First-principles data

C₁₀H₂F₄O₂Te (space group P1̄) by rVV10 -> lowest zone-center optical phonon frequency (negative if imaginary) 38.80 1/cm
Sn₃FeNi₁₂ (space group P4/mmm) by MACE-MPA-0 (machine-learned potential) -> lowest zone-center optical phonon frequency (negative if imaginary) 72.10 1/cm
La₃Ni₂N₆ (space group I4/mmm) by PET-MAD-S 1.6 (machine-learned potential) (remark: not the ground state) -> lowest zone-center optical phonon frequency (negative if imaginary) 84.66 1/cm
ZnHfO₃ (space group R3c) by hybrid DFT (HSE06) -> lowest zone-center optical phonon frequency (negative if imaginary) 83.38 1/cm
K2UO4 (space group I4/mmm), +3% biaxial strain in the (100) plane, other dimensions held by DFT-PBEsol -> lowest zone-center optical phonon frequency (negative if imaginary) 79.38 1/cm, direction-averaged optical dielectric constant 3.744, n∞ (orientational average) 1.935
TiFe₂Cd (space group P4/mmm) by rVV10 (remark: doubtful) -> lowest zone-center optical phonon frequency (negative if imaginary) 93.58 1/cm
Pd₄Ag₃Al (space group I4/mmm) by hybrid DFT (HSE06) -> lowest zone-center optical phonon frequency (negative if imaginary) 88.70 1/cm
MgSc₂Fe (space group P4/mmm), biaxially strained by +1% in the (001) plane by DFT (r2SCAN) -> lowest zone-center optical phonon frequency (negative if imaginary) 138.3 1/cm